First-principles data

IBr3 (space group P-1) by r²SCAN+D3(BJ)-ATM => calculated min. direct gap 1.311 eV
Ti2CuSbP2 (space group Pmm2) by PBEsol => electronic density of states near the Fermi level (within about 0.4 eV) 0.698 states/eV per atom, maximum zone-centre vibrational frequency of the computational cell 325.0 1/cm, enthalpy of mixing ΔH_mix from the P-4m2 end members CuTi2Sb3 and CuTi2P3 82.44 meV per atom
Sn2Ta2S7Se (space group P3m1) by rVV10 => electronic density of states near the Fermi level (within about 0.4 eV) 0.349 states/eV per atom, Hill-averaged shear modulus G_H 23.99 GPa, modulus of elasticity (Hill average) 60.27 GPa, elastic constant C11 129.5 GPa, elastic constant C12 36.07 GPa, elastic constant C13 14.77 GPa
ScMgSi2 (space group P4/mmm) by HISS => elastic constant C13 54.78 GPa, elastic constant C33 215.7 GPa, elastic constant C44 35.99 GPa, Hill-averaged Poisson ratio 0.302, isotropic aggregate V_P 6.712 km s⁻¹, speed of sound (shear waves, polycrystal) 3.571 km s⁻¹
MgSiO3 (space group R32), at 4 GPa by GW (G0W0@r²SCAN) => calculated min. direct gap 8.765 eV [lab value: MgSiO3 (enstatite, Pbca) at ambient pressure: band gap 8.8 eV (300 K, normal-incidence specular reflectance)]
Al5P2As2Sb (space group R3m) by r2SCAN => hole eff. mass (directional harmonic avg.) 0.295 m₀
MgMn2O3 (space group C2/m) by DD-r²SCANH => calculated band-gap energy 3.80 eV
Nb2O2IBr3 (space group P1) by r²SCAN+D3(BJ)-ATM => volume per atom 24.3 Å³/atom
SnSrLi2Te2Se2 (space group Fmm2) by r2SCAN => total (electronic + ionic) dielectric constant 12.4
Mn2CaNAs (space group Cmcm) by PBEsol => ΔE_f -0.74 eV atom⁻¹
SnSr2Se3 (space group P-3m1) by vdW-DF-cx (remark: without LO-TO splitting) => highest phonon wavenumber at q = 0 (without LO–TO splitting) 183 1/cm
Ir6TiHfSc4 (space group C2/m), +1% (100) biaxial strain by r2SCAN (remark: without LO-TO splitting) => highest phonon wavenumber at q = 0 (without LO–TO splitting) 291 1/cm
In2Al3Sb5 (space group I-4m2), at 1 GPa by PBEsol => lowest optical phonon frequency at Γ (imaginary shown as negative) 35.35 1/cm
GaInSTe (space group P-3m1) by HSE06+D3(BJ) => volume per atom 26.7 Å³/atom
beta-Sn (space group I41/amd) by TPSS => electronic density of states near the Fermi level (within about 0.2 eV) 0.472 states/eV per atom, Fermi-surface average of v_F 12.77 10⁵ m/s
PdTi2Te3Se3 (space group R3) by MS-PBEl (remark: doubtful: the gap is so narrow that the bands may be crossed or inverted) => calculated band-gap energy 0.12 eV
Hf2S (space group P6_3/mmc), -1.2% (10-10) biaxial strain by HSE06 => calculated band-gap energy 0.00 eV
CoYBN (space group P4/nmm) by r²SCAN+rVV10 => ΔE_f -1.21 eV atom⁻¹
PbTe2 (space group I4/mcm), [110], [001] shear strain component = +6.75% by r²SCAN+rVV10 => electronic density of states near the Fermi level (within about 0.2 eV) 0.065 states/eV per atom
SnCu2Ag (space group I-4m2) by r2SCAN => ΔE_f 0.13 eV atom⁻¹
CaNiCu4 (space group P-6m2) by SevenNet-0 (machine-learned potential) (remark: without LO-TO splitting) => highest phonon wavenumber at q = 0 (without LO–TO splitting) 270 1/cm
TaHf3CN3 (space group P4/mmm) by HISS => electronic density of states near the Fermi level (within about 0.2 eV) 0.263 states/eV per atom
Al2InBN4 (space group P-42m), +1% (001) biaxial strain by PBEsol on HSE06 bands + SOC => orientation-averaged electron mobility at room temperature 760.9 cm²/(V s), 300 K electron mobility averaged within the strain plane 859.8 cm²/(V s), cross-plane electron mobility (normal to the strained plane, 300 K) 563.3 cm²/(V s), isotropically averaged hole mobility (T = 300 K) 194.1 cm²/(V s), average μ_h in the strain plane at room temperature 117.1 cm²/(V s), μ_h (300 K, perpendicular to the strained plane) 348.3 cm²/(V s)
PdMg2 (space group P-3m1) by EAM (force field) (remark: without LO-TO splitting) => highest phonon wavenumber at q = 0 (without LO–TO splitting) 325 1/cm